First-principles data

tetragonal TaIr2Cu intermetallic in I4/mmm, #139, (001) in-plane biaxial strain of +0.8% by PBEsol -> computed band gap 0.00 eV
hexagonal AlB2N3 in P63mc, #186, (0001) in-plane biaxial strain of -1% by MS2 -> computed band gap 4.11 eV
ZnIn2Se4 in P-42m, -2% biaxial strain in the (001) plane by HSE06 -> computed band gap 1.88 eV [experiment: unstrained ZnIn2Se4 (phase not stated): band gap = 1.82 eV (single crystal, photoelectric measurements)]
WAl in Fd-3m by r2SCAN (remark: without LO-TO splitting) -> top zone-centre optical mode 359 cm^-1
MgTaPt2 in P4/mmm by r2SCAN -> Θ_D (elastic) 323.7 K
SnGe3SeTe3 in Pm, -0.5% biaxial strain in the (001) plane by rVV10 (remark: without LO-TO splitting) -> top zone-centre optical mode 193 cm^-1
rutile SnO2 in P42/mnm, at 4.5 GPa by HSE06 -> lowest ω_opt(Γ) (< 0 if imaginary) 112.6 cm^-1
rhombohedral indium gallium antimonide (InGa6Sb7) in R3m, #160 by HSE06 -> computed band gap 0.46 eV